rev-vdW-DF2 gives the band of the N-H stretch of hydrogen-bonded NH2 bonded to Hf and Si (one mode per cell) at the reacting site before the step N-HfCl3* + NH3 → N-HfCl2(NH2)* + HCl (earlier: HfCl4 binds at N-H and loses Cl as HCl) on β-Si3N4(0001) covered with NH2 (6.0 nm⁻²) and NH (6.0 nm⁻²) (in-plane cell area of 1.5 nm²) a mean bond distance of the stretching bonds of 1.036 Å.
r²SCAN on HSE06 geometries gives the F_{O}-Ba_{Hf} complex in baddeleyite-type HfO2 (charge 0, spin 1/2, on the O site with 3 Hf at a mean 2.08 Å, about C1 symmetry, nucleus: F with 2 Hf at 2.06 to 2.19 Å and 1 Ba at 2.40 Å, part of the defect, 4.95 Å from the atom with the most spin) (remark: this charge is never the stable one; in a test radical the isotropic part was over 25% off the all-electron value) an isotropic ¹⁹F hyperfine coupling constant of 0.00 MHz and an anisotropic ¹⁹F hyperfine constant b (A∥ = a + 2b) of 1.12 MHz.